Simulation summary

formula, symmetry, system, theory, result
trigonal C1 N1 Nb1 Ta1, P3m1, -1.2% uniaxial strain along [0001], GGA-PBEsol, calculated band gap 0.0 eV
cubic gallium arsenide, -, -3% uniaxial strain along [111], revPBE, lowest optical phonon at the zone centre (negative if imaginary) 254.2 cm⁻¹
GeSe (germanium selenide), -, 2D sheet, GGA-PBE, ionization energy 4.5 eV
monoclinic Al6 As3 P2 Sb1, Cm, -0.8% uniaxial strain along [001], PBE+D3(BJ), mean electron mass 0.18 m_e
trigonal ordered AlP₀.₅As₀.₅, P3m1, -, GGA-PBE, volume 22 Å³/atom
orthorhombic ZrWS₂ (zirconium tungsten sulfide), Pmm2, -, GGA-PBEsol, calculated band gap 0.0 eV
monoclinic AuCu₃Sn₄ intermetallic, C2/m, -, r²SCAN, density of states within about 0.2 eV of the Fermi level 0.305 states/eV per atom
trigonal Pb₂SnZr₃O₉ (lead tin zirconium oxide), P3̄m1, -, MACE-MPA-0 (machine-learned potential), energy of formation -2.5 eV/atom